[r2SCAN] NaTi2N3(01-12) surface (P-3m1): surface formation energy = 1.11 J/m²